[r²SCAN+rVV10] Ge-doped polar orthorhombic Hf0.25Zr0.75O2 (Pca2₁) with Ge on 3.12% of cation sites, stress-free, one quasi-random Zr24Hf7GeO64 cell: effective coordination number of O = 3.3, mean bond length of O = 2.128 Å
[r²SCAN+rVV10] Pca2₁ Hf0.5Zr0.5O2 with 6.25% B on cation sites, compensated by vacancies on 1.56% of O sites, stress-free, one quasi-random Hf15Zr15B2O63 cell: effective coordination number of O = 3.1, mean bond length of O = 2.058 Å
[r²SCAN+rVV10] polar orthorhombic (Pca21) Hf0.75Zr0.25O2 with La on 6.25% of the cation sites and compensating vacancies on 1.56% of the O sites, stress-free, one quasi-random Hf23Zr7La2O63 cell: effective coordination number of O = 3.3, mean bond length of O = 2.137 Å
[r²SCAN+rVV10] monoclinic (P21/c) Hf0.5Zr0.5O2 with Ge on 6.25% of the cation sites, clamped to the polar phase's (111) plane at +1% biaxial strain, in its own lowest orientation, one quasi-random Hf15Zr15Ge2O64 cell (remark: the monoclinic phase is strongly distorted): effective coordination number of O = 3.0, mean bond length of O = 2.100 Å
[r²SCAN+rVV10] polar orthorhombic (Pca21) ZrO2 with Sr on 6.25% of the cation sites and Mo on 6.25% of the cation sites, stress-free, one quasi-random Zr28Sr2Mo2O64 cell: effective coordination number of O = 3.2, mean bond length of O = 2.123 Å
[r²SCAN+rVV10] monoclinic (P21/c) Hf0.5Zr0.5O2 with La on 18.8% of the cation sites and compensating vacancies on 4.69% of the O sites, stress-free, one quasi-random Hf13Zr13La6O61 cell: effective coordination number of O = 3.1, mean bond length of O = 2.150 Å
[r²SCAN+rVV10] vacancy-compensated Sc-doped Hf0.5Zr0.5O2 in the antipolar Pbca structure, 6.25% Sc on cation sites, 1.56% V_O on O sites, clamped to the polar phase's (001) plane at -2% biaxial strain, in its own lowest orientation, one quasi-random Hf15Zr15Sc2O63 cell: effective coordination number of O = 3.4, mean bond length of O = 2.135 Å
[r²SCAN+rVV10] P42/nmc HfO2 containing 6.25 cation% La, 3.12 cation% Ce and compensating vacancies on 1.56% of O sites, stress-free, one quasi-random Hf29La2CeO63 cell (remark: the tetragonal cell is distorted, and is tetragonal only on average): effective coordination number of O = 3.4, mean bond length of O = 2.149 Å
[r²SCAN+rVV10] Si-doped polar orthorhombic Hf0.5Zr0.5O2 (Pca2₁) with Si on 6.25% of cation sites, (111) film at 0% biaxial strain, one quasi-random Hf15Zr15Si2O64 cell: effective coordination number of O = 3.1, mean bond length of O = 2.078 Å
[r²SCAN+rVV10] rs-Zn0.67Mg0.33O doped with 4.17 cat.% Na and compensated by V_O on 2.08% of the O sites, stress-free, one quasi-random Zn30Mg16Na2O47 cell: effective coordination number of O = 5.9, mean bond length of O = 2.114 Å
[r²SCAN+rVV10] Pca2₁ Hf0.5Zr0.5O2 with 6.25% Al on cation sites, compensated by vacancies on 1.56% of O sites, (111) film at -2% biaxial strain, one quasi-random Hf15Zr15Al2O63 cell (remark: the polar phase is strongly distorted): effective coordination number of O = 3.2, mean bond length of O = 2.101 Å
[r²SCAN+rVV10] Pca2₁ Hf0.5Zr0.5O2 with 3.12% Ca on cation sites, compensated by vacancies on 1.56% of O sites, (111) film at +2% biaxial strain, one quasi-random Zr16Hf15CaO63 cell: effective coordination number of O = 3.3, mean bond length of O = 2.147 Å